At the r²SCAN+rVV10 level, a top Zn atom (originally bonded to 4 F and 1 O) carrying 1 N2H4 on fluorinated wurtzite ZnO(10-10), with 11.9 F per nm² (1.34 nm² cell) (remark: the surface is metastable, as it has a lower form) shows a Bader charge on Zn of 1.44 e, a summed ligand Bader charge of 0.18 e, an outward atomic displacement of Zn of 0.19 angstrom, a smallest bond length linking the zinc atom to the surface of 1.97 angstrom and a remaining surface coordination of the Zn atom, ligands excluded of 4.